Simulation summary

Crystal  Theory  Result
C-doped Ru (10-11) grain boundary (dopant at interstitial position 3, cell enlarged 2-fold)  r2SCAN (our DFT code, on a learned potential's structure, coarse mesh)  energy of segregation per defect -0.22 eV; grain boundary energy (GBE) 0.46 J/m^2
Ru (11-24) grain boundary with O at interstitial site 2  PET-MAD (a learned potential)  energy of segregation per defect -1.04 eV; GB expansion e_GB 0.504 angstrom
Cu Σ3(112) grain boundary with O at interstitial site 3 (2-fold supercell)  PET-MAD (a learned potential)  energy of segregation per defect -0.83 eV; GB expansion e_GB 0.446 angstrom
S-doped Cu Σ17(223) grain boundary (spacious substitutional site)  HSE06 (VASP, on a learned potential's structure, coarse mesh)  energy of segregation per defect -0.0100 eV
(10-15) grain boundary in ruthenium with sulfur replacing the host atom at the more open site  PET-MAD (a learned potential)  energy of segregation per defect -0.45 eV; grain boundary energy (GBE) 1.44 J/m^2; GB expansion e_GB 0.672 angstrom
a Σ27(115) grain boundary in Cu with C in hole 1, in a 2-fold cell  r2SCAN (VASP, on a learned potential's structure, cutoff ev: 450, mesh ang: 32)  energy of segregation per defect -0.95 eV
Σ19(116) grain boundary in W with substitutional Cl at the loose site  HSE06 (our DFT code, on a learned potential's structure, mesh ang: 24)  energy of segregation per defect -3.41 eV
Σ3(111) grain boundary in Co with substitutional C at the tight site (4-fold supercell)  r2SCAN (VASP, cutoff ev: 450, mesh ang: 32)  energy of segregation per defect 1.02 eV; grain boundary energy (GBE) 0.93 J/m^2
a Σ3 twist (110) grain boundary in Mo with S for its roomy atom  PET-MAD (a learned potential)  energy of segregation per defect -0.95 eV; grain boundary energy (GBE) -0.0700 J/m^2; GB expansion e_GB 0.599 angstrom
Σ9(114) GB in tungsten containing a monovacancy at the large-volume site  HSE06 (our DFT code, on a learned potential's structure, coarse mesh)  energy of segregation per defect -3.82 eV
Σ = 19 (331) grain boundary in Rh with S inserted into cavity 1  LDA (VASP, on a learned potential's structure, mesh ang: 32)  energy of segregation per defect -1.48 eV; grain boundary energy (GBE) -0.0800 J/m^2
Ir Σ5(210) GB with interstitial Si (site 1) and interstitial B (site 2) in a 2× supercell  DFT-r2SCAN  energy of segregation per defect -1.27 eV; GB expansion e_GB 0.766 angstrom
Σ = 19 (331) grain boundary in Rh with O inserted into cavity 1  r2SCAN (VASP, on a learned potential's structure, cutoff ev: 450, mesh ang: 32, semicore: True)  energy of segregation per defect -1.53 eV
O-doped Mo Σ17(410) grain boundary (spacious substitutional site)  DFT-r2SCAN  energy of segregation per defect -0.43 eV; grain boundary energy (GBE) 2.00 J/m^2; GB expansion e_GB 0.709 angstrom; RA 1.053 fΩ m²
a Σ19(331) grain boundary in Ir with Si in hole 1  DFT-r2SCAN  energy of segregation per defect -1.24 eV; grain boundary energy (GBE) 0.19 J/m^2; GB expansion e_GB 0.828 angstrom; RA 0.739 fΩ m²
a Σ11(113) grain boundary in Co with N in hole 1  DFT-r2SCAN  energy of segregation per defect -0.23 eV; grain boundary energy (GBE) 0.19 J/m^2; GB expansion e_GB 0.407 angstrom; RA 0.914 fΩ m²